gas-phase reaction Si(NMe2)3(NEtMe) → Si(NHMe)(NMe2)3 + C2H4 by PBE0-D3(BJ) => imaginary frequency of the transition state (absolute value) 790 1/cm, breaking C-H bond length in the transition state 1.764 angstrom, breaking N-C bond length in the transition state 1.562 angstrom, internuclear distance of the partially formed N-H bond in the activated complex 1.125 angstrom
a-InGaZnO (In:Ga:Zn = 2:2:1), Ga atom (bonded to 4 O; 3.91 Å from the defect) at interstitial H (charge -1; as H on metal; nearest metals In at 1.9 Å, In at 2.0 Å, Ga at 2.8 Å, Ga at 3.0 Å and In at 3.3 Å) by r²SCAN (remark: such values missed their lab check; a learned potential made the glass; usually not the lowest form at this charge) => C_Q (e²qQ/h) of ⁷¹Ga 30.2 MHz, asymmetry ηQ of the quadrupole coupling tensor 0.17
aqueous cleavage of the Hf-O bond of Hf(OH)3-OZr(OH)3 (a cluster model of doped or mixed HfO2) by HF with H3O⁺, 3 further explicit waters, etchant at 1 mol/L, its parts already together, a path on which the metal first binds the new group by PBE0-D3(BJ)/SMD//B3LYP-D4 (remark: this method missed its lab check; another path, with a much lower barrier, may be taken instead; the metal has fewer neighbors than in many solids, so may react far more easily than its film; the metal may hold too few waters; ωB97M-V's barriers on metals are below measured ones; forms with a further bridge, which can be much lower, were left out) => Gibbs free energy barrier at 25 °C (largest rise from the reactants or any preceding minimum) 63.6 kJ mol⁻¹, log10 of the per-bond transition state theory rate in s⁻¹ at 25 °C with 1 M preformed etchant complex 1.6
a-Ga2O3 with interstitial H, mean over 15 sites with 1 Ga around the site by HSE06 (remark: a learned potential made the glass; not checked against measurements; in r2SCAN it would probably ionise first at some sites) => lowest elementary-step migration energy of metal-bound H to another metal, charge -1 0.76 eV
Mo(110) (clean surface), (dimethylamino)dimethyl(3,3,3-trifluoropropyl)silane adsorbed, 1.12 nm² cell by transition-state theory on optB88-vdW//r2SCAN+rVV10 (remark: not checked against measurements) => Arrhenius E_des for intact molecular desorption at 250 °C 1.30 eV, lg(k_des/s⁻¹), molecular desorption, T = 150 °C 4.3, lg(k_des/s⁻¹), molecular desorption, T = 250 °C 7.3, lg(k_des/s⁻¹), molecular desorption, T = 350 °C 9.3, lg(k_des/s⁻¹), molecular desorption, T = 450 °C 10.7
single substitutional I impurity in the surface plane of Cu(111), I relaxes off the site by RPBE on rescaled rev-vdW-DF2 geometries (remark: the same calculation in rev-vdW-DF2 missed its lab check on pure metals) => E_f(I_Cu) vs. HI(g) − 0.5 H2(g) and solid Cu -0.63 eV, segregation energy relative to the equivalent site 4.1 Å below the surface (negative if this site is favored) -3.49 eV
NiCl2(10-14) plus one NiCl2 unit, reaction Ni(acac)2* → Ni(acac)2(g) at the added Ni atom (originally bonded to 4 Cl), 1.44 nm² cell by RPBE//r2SCAN+rVV10 (remark: not checked against measurements; another spin state is close in energy) => desorption energy (E_des) of the etch product -0.76 eV
3C-SiC (F-43m), Ca_Si, charge -1, 1 unpaired electron, no free-carrier scattering, 1e20 defects/cm³ by PBEsol (partly with r2SCAN force constants) + T-matrix and Boltzmann transport (remark: the same calculation in r2SCAN missed its lab check on dopants that give free carriers; the defect's scattering is probably a little low; leaves out scattering by the defect's spin or reorientation; from a small supercell, whose images affect the defect strongly; sensitive to a small gap between the defect's levels) => ⟨τph-def⁻¹⟩ at 2 THz (IFC perturbation only) 2.9 ns⁻¹, ⟨τph-def⁻¹⟩ at 3 THz (IFC perturbation only) 350 ns⁻¹, ⟨τph-def⁻¹⟩ at 4 THz (IFC perturbation only) 37 ns⁻¹, ⟨τph-def⁻¹⟩ at 6 THz (IFC perturbation only) 200 ns⁻¹, ⟨τph-def⁻¹⟩ at 8 THz (IFC perturbation only) 120 ns⁻¹, ⟨τph-def⁻¹⟩ at 12 THz (IFC perturbation only) 61 ns⁻¹
monoclinic HfO2, Co_Hf, net spin 5 μB at charge 0 and 4 μB at charge -1 by HISS (remark: the same atoms are lower as another defect; such values missed their lab check) => ΔE_rel at q = 0, initial geometry q = -1 1.39 eV, SHR in charge state 0, from the geometry of charge state -1 43, accepting-mode phonon energy ħΩ for charge state 0, along the 0/-1 configuration coordinate 28 meV, ΔE_rel at q = -1, initial geometry q = 0 1.47 eV, SHR in charge state -1, from the geometry of charge state 0 44, accepting-mode phonon energy ħΩ for charge state -1, along the 0/-1 configuration coordinate 29 meV
clean (10-10) surface of wurtzite ZnO, N atom (in C2H6N; bonded to 2 C, and to 2 Zn of the surface; one of 2 alike) of the adsorbed product of the step Hf(NMe2)3* → Hf(NMe2)2* + NMe2* (earlier: Hf(NMe2)4 dissociates at its bond to NMe2), coverage 0.75 per nm² by HSE06 ΔSCF on r2SCAN+rVV10 geometries (remark: its lab check passed, but had no case like this; the product may have lower forms) => N 1s core-level binding energy (CLBE, from the surface's pre-adsorption vacuum level, aligned to one measured peak) 403.61 eV
gas-phase reaction RhCl(CO)2 + H2 → RhH(CO)2 + HCl by transition-state theory on ωB97M(2)//PBE0-D3(BJ) (remark: not checked against measurements; the saddle lies below the separated products; a lower saddle may have been missed; oxidative addition wasn't searched) => log10 of the rate per molecule in s⁻¹ at a co-reactant partial pressure of 100 Pa and 200 °C -0.5, log10 of the rate per molecule in s⁻¹ at a co-reactant partial pressure of 100 Pa and 300 °C 1.1, log10 of the rate per molecule in s⁻¹ at a co-reactant partial pressure of 100 Pa and 400 °C 2.1
La_Hf–V_O pair at the 180° domain wall lying in the (010) plane of the polar o-phase (Pca2₁) of HfO2, with the tetragonal pattern reversed and the polar layers in register, which is locally Pbca, charge +1, defect at (0, 0, 0) and (0.25, -0.25, 0.25) of the non-polar parent's cell, 3-fold O site, one defect per 53 Å² of wall by r2SCAN on r2SCAN+rVV10 geometries (remark: not checked against measurements; the defect's form is only metastable; uncorrected for its images' field, which can attract the wall) => absolute value of the defect energy difference between the two domains 0.320 eV
SiCl4 adsorbed on α-quartz SiO2(0001) with 9.7 geminal silanols per nm², coverage 0.70 per nm², intact by RPA@PBEsol//r2SCAN+rVV10 (remark: not checked against measurements) => binding energy to the surface (negative if bound) -0.24 eV
zinc-blende CdS, Ru_Cd by r2SCAN with HSE06 band edges (remark: less sure for a partly filled d or f shell) => transition level ε(+/2+) measured from the VBM 0.84 eV, transition level ε(+/2+) measured down from the CBM 1.27 eV, transition level ε(0/+) measured from the VBM 1.36 eV, transition level ε(0/+) measured down from the CBM 0.75 eV
wurtzite GaN with Gd on 8.33% of the cation sites, (0001) film at +2% biaxial strain, one quasi-random Ga44Gd4N48 cell by r²SCAN (remark: the same calculation in r2SCAN+rVV10 missed its lab check) => high-frequency dielectric constant perpendicular to the c axis 5.81, optical dielectric constant along the c-axis 5.82
gaseous VO2, name: vanadium dioxide by ωB97M-V//ωB97X-D3(BJ) => V 3d contribution to the hole orbital after ionisation without geometry relaxation 73 %, O 2p contribution to the hole orbital after ionisation without geometry relaxation 19 %, V 4s contribution to the hole orbital after ionisation without geometry relaxation 6 %, rms radius of the orbital vacated by ionization without geometry relaxation 1.2 angstrom